At the r2SCAN level, Ce1 Co1 In5 (P4/mmm) shows a crystal cohesive energy of 3.29 eV per atom.
At the r2SCAN level, tetragonal trinickel phosphide shows a crystal cohesive energy of 4.76 eV per atom.
According to r2SCAN, silver dimolybdate (P-1) has a crystal cohesive energy of 4.95 eV per atom.
According to r2SCAN, Ba1 In2 O4 (P2<sub>1</sub>/c) has a crystal cohesive energy of 4.75 eV per atom.